DFT results

Compound  Space group  Case  Functional  Remark  Computed band gap [eV]  lab value
lithium tetrafluoroborate (LiBF4)  I41/amd, #141  -  DD-RSH-CAM  -  16.7  -
beryllium silicon nitride (BeSiN2)  Pmc21, #26  -  evGW0  -  7.4  -
Be2B2O5  C2/c  -  HSE06  -  8.2  -
cesium dicyanamide (CsC2N3)  P1, #1  -  r²SCAN+rVV10  -  2.5  -
RbBaMoSCl4  C2/m, #12  -  r²SCAN+U+rVV10  -  2.5  -
NaMnF5  Immm  -  HSE06  -  3.9  -
NeHg2Cl4  I-4, #82  -  HSE06  -  3.0  -
BaMgI4  I-42m  -  r²SCAN+rVV10  -  3.8  -
As2S  P21/m, #11  -  HSE06  -  0.3  -
Cs4PtTl4  P-43m, #215  -  PBE  -  0.0  -
lithium disilicate (Li2Si2O5)  C2, #5  -  HSE06  -  6.7  -
NdAgSe2  P-421m, #113  -  HSE06  4f levels left out  1.8  -
NaCu3Te2  R-3m, #166  -  HSE06  -  1.0  -
KLiB2O4  P21, #4  -  HSE06  -  5.6  -
RbZnSb  P63/mmc, #194  -  HSEsol  -  1.2  -
MgGa2Te2Cl2  P3m1, #156  -  HSE06  -  2.2  -
magnesium hexafluorosilicate (MgSiF6)  P312, #149  start: r²SCAN  GW (G₀W₀@r²SCAN)  -  13.6  -
Ti4N  C2/m  -  r2SCAN  -  0.0  -
FrTlI2Br2  C2/c, #15  -  HSE06  -  2.2  -
SmTiO3Cl  C2/m, #12  -  HSE06  4f levels left out  5.0  -
silver antimony telluride (AgSbTe2)  I-42d, #122  -  r²SCAN+rVV10  -  0.5  AgSbTe2 (Fm-3m): band gap 0.01 eV (very narrow gap, indirect)
arsenic telluride (As2Te3)  P-3m1, #164  -  HSE06  -  0.5  As2Te3 (monoclinic, C2/m): band gap 1.0 eV (0 K)
Tl2AgAuCl4  P42/mcm, #132  -  HSE06  -  2.7  -
palladium trichloride (PdCl3)  P3112, #151  -  r²SCAN+rVV10  -  0.9  -